amorphous InGaZnO4 (cooled at 270 K/ps), O atom (bonded to 1 In, 2 Ga and 1 Zn; 3.71 Å from the defect) at an O vacancy holding two H (charge 0; as two H on metals; the missing O was bonded to 3 Zn; nearest metals Zn at 1.6 Å, Zn at 2.1 Å, Zn at 2.3 Å, Zn at 3.1 Å and In at 3.7 Å)
functional: LAK on r2SCAN geometries
remark: such values missed their lab check; a learned potential made the glass
quadrupole coupling C_Q of ¹⁷O: 2.90 MHz

amorphous indium gallium zinc oxide with an atomic ratio of In:Ga:Zn = 4:1:1, O atom (bonded to 4 In; to 3 In without the defect; 2.35 Å from the defect) at interstitial H (charge -1; as a hydroxyl; nearest metals In at 2.4 Å, In at 2.5 Å, In at 2.8 Å, In at 2.9 Å and In at 2.9 Å)
functional: r2SCAN
remark: such values missed their lab check; a learned potential made the glass; it may ionize in a larger cell; metals trap two of the electrons, and in HSE06 such forms are almost never as stable as charge +1; includes a lasting rearrangement of the glass
quadrupole coupling C_Q of ¹⁷O: -1.23 MHz
field-gradient asymmetry η: 0.38

amorphous indium gallium zinc oxide with an atomic ratio of In:Ga:Zn = 5:1:6, O atom (bonded to 1 In and 3 Zn; 2.91 Å from the defect) at an O vacancy holding one H (charge -1; as H on metal; the missing O was bonded to 1 In and 3 Zn; nearest metals Zn at 1.6 Å, Zn at 1.8 Å, In at 2.0 Å, Zn at 2.2 Å and Zn at 3.1 Å)
functional: HSE06 on r2SCAN geometries
remark: such values missed their lab check; a learned potential made the glass; it may ionize in a larger cell; metals trap two of the electrons, and in HSE06 such forms are almost never as stable as charge +1
quadrupole coupling C_Q of ¹⁷O: 2.71 MHz

amorphous In-Ga-Zn oxide (In:Ga:Zn = 1:1:2), O atom (bonded to 1 In, 1 Ga and 2 Zn; to 1 In, 1 Ga and 1 Zn without the defect; 2.67 Å from the defect) at interstitial H (charge +1; as a hydroxyl; nearest metals Zn at 2.2 Å, Zn at 2.4 Å, Zn at 2.5 Å, Ga at 2.5 Å and In at 2.7 Å)
functional: HSE06 on r2SCAN geometries
remark: such values missed their lab check; a learned potential made the glass
quadrupole coupling C_Q of ¹⁷O: 3.49 MHz

amorphous In-Ga-Zn oxide (In:Ga:Zn = 1:1:4), O atom (bonded to 1 Ga and 2 Zn; 2.89 Å from the defect) at interstitial H (charge +1; as a hydroxyl; nearest metals Ga at 2.5 Å, Zn at 2.5 Å, Zn at 2.6 Å, Zn at 2.7 Å and In at 2.8 Å)
functional: LAK on r2SCAN geometries
remark: such values missed their lab check; a learned potential made the glass
quadrupole coupling C_Q of ¹⁷O: 3.63 MHz

a-InZnO (In:Zn = 1:5), O atom (bonded to 1 In and 3 Zn; 2.81 Å from the defect) (the lower in coupling of 2 such) at an O vacancy holding one H (charge -1; as H on metal; the missing O was bonded to 1 In and 3 Zn; nearest metals Zn at 1.8 Å, Zn at 2.2 Å, In at 2.3 Å, Zn at 2.5 Å and Zn at 3.1 Å)
functional: r2SCAN
remark: such values missed their lab check; a learned potential made the glass; it may ionize in a larger cell; metals trap two of the electrons, and in HSE06 such forms are almost never as stable as charge +1; the sign means little, as η is near 1
quadrupole coupling C_Q of ¹⁷O: -3.26 MHz
field-gradient asymmetry η: 0.94

amorphous form of Ga2O3, O atom (bonded to 3 Ga; to 4 Ga without the defect; 3.82 Å from the defect) at an O vacancy holding one H (charge +1; as H on metal; the missing O was bonded to 3 Ga; nearest metals Ga at 1.8 Å, Ga at 1.8 Å, Ga at 2.6 Å, Ga at 3.1 Å and Ga at 3.4 Å)
functional: LAK on r2SCAN geometries
remark: such values missed their lab check; a learned potential made the glass
quadrupole coupling C_Q of ¹⁷O: -3.04 MHz

amorphous form of In2O3, O atom (bonded to 4 In; 2.96 Å from the defect) at interstitial H (charge -1; as a hydroxyl; nearest metals In at 2.7 Å, In at 2.7 Å, In at 2.8 Å, In at 3.0 Å and In at 3.1 Å)
functional: r2SCAN
remark: such values missed their lab check; a learned potential made the glass; it may ionize in a larger cell; metals trap two of the electrons, and in HSE06 such forms are almost never as stable as charge +1
quadrupole coupling C_Q of ¹⁷O: 1.62 MHz
field-gradient asymmetry η: 0.85